Calculated properties

Within B3LYP-D4/C-PCM with 12 explicit outer waters, aqueous [VO(OH)(H2O)4]²⁺ (octahedral, singlet) is found to have an average V–O distance to the oxo ligands of 1.574 Å, a mean V–O(hydroxido) bond length of 1.736 Å, an average V–OH₂ bond length of 2.072 Å, an average number of solute–outer water hydrogen bonds with the solute as donor of 9 and an average number of solute–outer water hydrogen bonds with the solute as acceptor of 0.7.